Computed values

## 4H-silicon carbide, defect pair of the O interstitial and the O interstitial, 4H polytype, charge 0, Cs symmetry, local vibrational mode: the 2nd highest of 4
HSE06 at r2SCAN's lattice results
harm. freq.: 1139 cm^-1

## a Ga dangling bond (backed by three N) with added F near the interface of Al2SiO5 on GaN(0001), 0.8 Å into the GaN from interface 1, the Ga face, (0001), of GaN against Al2SiO5
DFT-HSE06 results
remark: one site in one model; the site was built around H, so may be tight; a lower structure may be missing; the passivant also bonds to other atoms; not checked against measurements
E_bind of F (isolated-atom reference, positive = stable against loss of the atom), same charge 0 with and without the atom: 5.34 eV
F BE w.r.t. isolated atom (Fermi level at GaN VB maximum, positive = bound): 2.42 eV
F binding energy E_b (free-atom reference, positive if bound, E_F at GaN midgap): 4.03 eV
binding energy relative to an isolated F atom with the Fermi level at the conduction band minimum of GaN (positive = bound): 5.34 eV

## non-crystalline TiO₂ with 4.1 surface OH groups per square nanometer, acetic acid adsorbed, 1.46 nm² cell
transition-state theory on r2SCAN+rVV10 results
remark: not checked against measurements; one patch of a glass that a learned potential made
Arrhenius desorption activation energy of the intact molecule at 250 °C: 1.25 eV
log10 of the prefactor of molecular desorption in s⁻¹ at 250 °C: 18.1
log10 of the molecular desorption rate constant in s⁻¹ at 150 °C: 3.1
log10 of the molecular desorption rate constant in s⁻¹ at 250 °C: 6.0
log10 of the molecular desorption rate constant in s⁻¹ at 350 °C: 7.9
log10 of the molecular desorption rate constant in s⁻¹ at 450 °C: 9.3

## monoclinic hafnium oxide (No. 14), C atom occupying an O lattice site, on the O site with 3 Hf neighbours at a mean 2.08 Å, net spin 0 μB at charge +4 and 1 μB at charge +3, in a metastable form at charge +3
HISS results
remark: it has rearranged away from the named sites
ΔQ (+4/+3): 2.62 amu^½ Å
peak atomic displacement for the +4/+3 charge-state pair: 0.19 Å

## isolated system of one neutral zinc atom and one neutral bromine atom, lowest electronic state found, relative to the separate atoms
scalar-relativistic MP2 results
remark: not checked against measurements
V(r = 0.8 Å): 305.7 eV
V(r = 0.9 Å): 178.7 eV
V(r = 1 Å): 108.9 eV
V(r = 1.1 Å): 68.24 eV
V(r = 1.2 Å): 43.26 eV
V(r = 1.3 Å): 27.25 eV

## α-quartz silica (No. 154), defect pair of a S atom occupying an O lattice site and a F atom occupying an O lattice site, charge -1, atom: S with 2 Si at 2.03 to 2.30 Å and 1 O at 2.62 Å, part of the defect
PBEsol ΔSCF on r2SCAN geometries results
remark: such values missed their lab check, which had only other elements
S 2p core-level shift with respect to S_O in the 0 charge state: -2.07 eV

## single Pt atom on suspended pristine graphene, 2% biaxial tension applied
rev-vdW-DF2 on r2SCAN+rVV10 geometries results
remark: not checked against measurements; assumes that the spin changes freely
cross-layer diffusion barrier starting at the landing site: 8.68 eV

## one Ne atom on free-standing graphene with a six-atom hole (one ring)
transition-state theory on r2SCAN+rVV10 results
remark: not checked against measurements; rough, by a factor of ten or more; no tunnelling
common logarithm of the passage rate in s⁻¹ through one opening from gas at 1 bar and 25 °C: 5.7
log10 of the permeation rate prefactor (s⁻¹ per pore, from the gas phase at 1 bar, 25 °C): 6.8
common logarithm of the passage rate in s⁻¹ through one opening from gas at 1 bar and 400 °C: 6.5
log10 of the permeation rate prefactor (s⁻¹ per pore, from the gas phase at 1 bar, 400 °C): 7.0

## initially bare C-type (bixbyite) Y₂O₃(111) after HF adsorption to a surface coverage of 4.6 per square nanometer, removal of one surface atom as YF3(g), 1.94 nm² cell
r2SCAN+rVV10 results
remark: not checked against measurements; a rebuilt layer, which a real surface needn't reach; an upper bound
ΔE_rem (minimum over sites found, any ligands supplied by the surface): 7.40 eV

## bare Cu(111), reaction [C4H9S]* + Hf(NMe2)4 → NMe2* + [C4H9S]Hf(NMe2)3* (Hf(NMe2)4 = tetrakis(dimethylamido)hafnium) at a full inhibitor layer of diethyl sulfide (bound by Et2S → C4H9S* + ½ H2; 2.7 per nm²), less one molecule per cell,, 1.48 nm² cell, gas at 10 Pa
transition-state theory on optB88-vdW//r2SCAN+rVV10 results
remark: not checked against measurements; the product can fall back, so it assumes a further step that takes 1 s; with estimated vibrations
log10(net TOF / s⁻¹) at 150 °C, without competing reactions: -21.4
log10(net TOF / s⁻¹) at 250 °C, without competing reactions: -20.9
log10(net TOF / s⁻¹) at 350 °C, without competing reactions: -20.5

## adlayer of acac on Mo(110), 1.12 nm² cell, acac: acetylacetonate
rev-vdW-DF2 results
remark: not checked against measurements
average formation energy ΔE_form per adsorbed species at 0.9 adsorbates/nm², with gaseous CH₄, H₂O and H₂ as references: 2.21 eV
average formation energy ΔE_form per adsorbed species at 1.8 adsorbates/nm², with gaseous CH₄, H₂O and H₂ as references: 2.08 eV
average formation energy ΔE_form per adsorbed species at 2.7 adsorbates/nm², with gaseous CH₄, H₂O and H₂ as references: 2.43 eV
average formation energy ΔE_form per adsorbed species at 3.6 adsorbates/nm², with gaseous CH₄, H₂O and H₂ as references: 2.88 eV

## gaseous Co(NMe2), name: (dimethylamido)cobalt
B2GP-PLYP-D3(BJ)//ωB97X-D3(BJ) results
remark: not checked against measurements
first VDE of the corresponding monoanion: 1.13 eV

## wurtzite Al₀.₆₇Sc₀.₃₃N:Zn (6.25% of cation sites) with compensating N vacancies (2.08% of N sites), stress-free, one quasi-random Al29Sc16Zn3N47 cell, uniform polarization reversal through the layered hexagonal structure
r2SCAN+rVV10 results
remark: not checked against measurements
polarisation switching barrier: 90.6 meV per formula unit
energy offset of the reversed-polarization state from the starting state, without dopant migration: 24.2 meV per formula unit

## (OH + H)/GaN(101̄0) at full coverage (one OH atop each surface Ga, one H atop each surface N), band of the torsion of OH bonded to Ga (mixed with the skeletal bend at NH bonded to three Ga; 6 modes per cell), 1.0 nm² cell
rev-vdW-DF2 results
remark: not checked against measurements; less sure, as it couples to atoms that were held
infrared band strength per cell for out-of-plane polarisation: 50 km/mol

## clean RuAl(110) slab, surface Al atom (bonded to 6 Ru and 2 Al, and to O of the adsorbate; level with the adsorbate-free surface's top heavy atom; one of 2 alike) beside reacted H2O2 (split into 2 × OH (on Al and Ru)), coverage 1.00 per nm²
PBEsol ΔSCF on r2SCAN+rVV10 geometries results
remark: its lab check passed, but had no case like this; other products may be lower
E_B(Al 2p3/2) − E_B(substrate Al 2p3/2): 0.67 eV

## clean TiN(100) slab, surface N atom (bonded to 5 Ti, and to Ti of the adsorbate; 0.1 Å above the adsorbate-free surface's top heavy atom) beside intact adsorbed TiCl4, coverage 0.86 per nm²
PBEsol ΔSCF on r2SCAN+rVV10 geometries results
remark: its lab check passed, but had no case like this
Fermi-referenced N 1s XPS binding energy calibrated to a single measured peak: 397.82 eV
E_B(N 1s) − E_B(substrate N 1s): 0.39 eV

## cleavage of the TaCl₃(OH)–Cl bond in gas-phase TaCl₄(OH)
r2SCAN-D4//ωB97X-D3(BJ) results
remark: not checked against measurements
ΔE_diss(0 K): 3.97 eV

## aqueous-phase oxidation of SiH(SiH₃)₂-GeH₃ (a cluster representing SiGe) at the Si-Ge bond by the HO₂⁻ ion, 3 further explicit waters, etchant at 1 mol/L, multistep oxidation
LC-ωPBE-D3(BJ)/SMD//B3LYP-D4 results
remark: this method missed its lab check; ωB97M-V's barriers for Ge and SiGe are far above those from measured etch rates
Gibbs energy of activation at 25 °C taken as the largest increase from the reactants or any preceding minimum: 73.3 kJ mol⁻¹
log10 of the pseudo-first-order Eyring rate constant per bond in s⁻¹ at 25 °C and 1 mol/L etchant: 0.0

## amorphous multicomponent oxide with In, Ga and Zn cations in a mole ratio of 4:1:1, O atom (neighbours Ga at 1.86 Å (which has 4 O), Zn at 2.03 Å (4 O), Zn at 2.07 Å (4 O), In at 2.30 Å (4 O); 2.62 Å from the defect) at an O vacancy (charge 0; the missing O was bonded to 1 In, 1 Ga and 2 Zn; nearest metals Ga at 1.6 Å, In at 1.7 Å, Zn at 2.4 Å, Zn at 2.5 Å and Zn at 3.5 Å)
HSE06 ΔSCF on r2SCAN geometries results
remark: not checked against measurements; a learned potential made the glass
O 1s core-level shift (CLS) from the mean O binding energy in the pristine film: 0.39 eV

## conversion of H₂O* + O* into 2 OH* on the W(110) slab
harmonic transition-state theory on r2SCAN+rVV10//rev-vdW-DF2 results
remark: the same calculation in rev-vdW-DF2 missed its lab check on barriers
log10 of the backward rate constant in site⁻¹ s⁻¹ at 300 °C and unit coverages: 9.7

## surface reaction TaI* + H* → Ta* + HI* on the Si-terminated TaSi₂(101̄2) surface
harmonic transition-state theory on RPBE//rev-vdW-DF2 results
log10(k_f/s⁻¹) at 200 °C, per site at unit coverages: -14.3
log10(k_f/s⁻¹) at 300 °C, per site at unit coverages: -9.5
log10(k_f/s⁻¹) at 400 °C, per site at unit coverages: -6.1
log10 of the backward rate constant in site⁻¹ s⁻¹ at 300 °C and unit coverages: 12.4

## isolated system of one neutral boron atom and one neutral nitrogen atom, lowest electronic state found, spin-unrestricted
scalar-relativistic r2SCAN results
N↑ − N↓ at 0.05 Å separation: 0.00
N↑ − N↓ at 0.125 Å separation: 2
N↑ − N↓ at 0.2 Å separation: 0.00
N↑ − N↓ at 0.25 Å separation: 0.00
N↑ − N↓ at 0.3 Å separation: 0.00
N↑ − N↓ at 0.35 Å separation: 0.00

## elementary step SiH₂Cl₂* → SiHCl₂* + H* at the Si/Ti-terminated (0001) surface of Ti₅Si₃
optB88-vdW//rev-vdW-DF2 results
remark: not checked against measurements; the program warned about an electronic state
ΔE of reaction with adsorbates at infinite separation: -1.19 eV

## amorphous SiN:H network in which H makes up 20% of the atoms (Si₄₄N₆₂H₂₆ cell), one N2 molecule, at one cell's bottleneck, in a ring of 6 Si and 6 N atoms, centred 1.52 Å from the nearest atom of the undisturbed glass, closest contact N to H 2.03 Å
r2SCAN+rVV10 results
remark: the glass is a bond-switching model; for the intact gas, which may also react with the glass
length of the jump through the saddle point: 5.5 Å
greatest start-to-end displacement of an atom of the glass matrix in the activated hop: 1.4 Å
saddle-point energy of that single hop relative to its higher-energy endpoint (lower-precision settings): 2.34 eV
E_TS − E(deeper site) for that single hop at coarser settings: 2.94 eV

## isolated system of one neutral boron atom and one neutral gallium atom, lowest electronic state found, head-on collision, by centre-of-mass energy
scalar-relativistic ωB97M-V results
remark: not checked against measurements
internuclear separation at closest approach for E = 1000 eV: 0.3324 Å
internuclear separation at closest approach for E = 3000 eV: 0.2029 Å

## the gas-phase dissociative ionization e⁻ + HfCl2(OiPr) → HfCl2⁺ + OiPr + 2 e⁻
B2GP-PLYP-D3(BJ)//ωB97X-D3(BJ) results
remark: not checked against measurements
thermochemical threshold E_th(0 K): 12.95 eV

## cubic indium oxide, Be atom occupying an In lattice site, on the In site with 6 O neighbours at a mean 2.19 Å, net spin 1 μB at charge 0 and 0 μB at charge -1
DD-r2SCAN + one-dimensional multiphonon theory with HSE06 coupling results
remark: the same atoms are lower as another defect; the host also self-traps holes; from an extrapolated curve; near or past the s-wave limit, so it only shows fast capture; such values missed their lab check badly, and real capture can be far faster
direct MPE hole capture cross section at 300 K (initial charge -1): 1e-14 cm²

## prereaction complex for the ligand exchange PtF₆(g) + AlCl₃(g) → PtClF₅(g) + AlCl₂F(g), triplet
r2SCAN-D4//ωB97X-D3(BJ) results
remark: not checked against measurements; strong spin-orbit coupling is left out
298 K enthalpy referenced to the isolated reactants: -162.8 kJ mol⁻¹

## the gas-phase reaction Hf(CH3)2Cp2 + SiF(OH)(OSiH3)2 → Hf(OSiF(OSiH3)2)(CH3)Cp2 + CH4, second reactant: a molecular model of a silanol beside a fluoride; surface modeled: silica
r2SCAN-D4//ωB97X-D3(BJ) results
remark: not checked against measurements
activation enthalpy at 298 K relative to the separated reactants on the singlet surface: -2.3 kJ mol⁻¹

## isolated system of one neutral boron atom and one neutral tellurium atom, lowest electronic state found, spin-unrestricted
scalar-relativistic r2SCAN results
N↑ − N↓ at 0.45 Å separation: 1
N↑ − N↓ at 0.5 Å separation: 1
N↑ − N↓ at 0.6 Å separation: 1
N↑ − N↓ at 0.7 Å separation: 1
N↑ − N↓ at 0.8 Å separation: 1
N↑ − N↓ at 0.9 Å separation: 1

## t-phase ZrO₂ (P42/nmc) with 12.5% Al (cation-site basis) and 3.12% compensating O vacancies (O-site basis), stress-free, one quasi-random Zr28Al4O62 cell
DFT-HSE06 results
remark: not checked against measurements; the tetragonal cell is distorted, and is tetragonal only on average
one third of the trace of the optical dielectric tensor: 4.49

## C₆H₇NO₆²⁻ in water, singlet, protonated at amine N; ligand, in any protonation state: nitrilotriacetate
B3LYP-D4/C-PCM with no outer waters results
N-H bond distance (most positive H): 1.037 Å
zero-point vibrational energy (ZPVE): 372.4 kJ mol⁻¹